a-InGaZnO4, O atom (bonded to 1 In and 3 Ga; 3.15 Å from the defect) at an O vacancy holding one H (charge +1; as H on metal; the missing O was bonded to 2 In, 1 Ga and 1 Zn; nearest metals In at 2.0 Å, Zn at 2.1 Å, Ga at 2.2 Å, In at 2.8 Å and Zn at 3.2 Å) by r2SCAN (remark: not checked against measurements; a learned potential made the glass; without the cell's charged background, about 0.2 eV higher per unit of positive charge; with the core hole its sign may differ) → initial-state O 1s binding energy relative to the average for oxygen in the defect-free film 0.47 eV, O 1s binding energy shift in the initial-state approximation, relative to the same atom without the defect 0.13 eV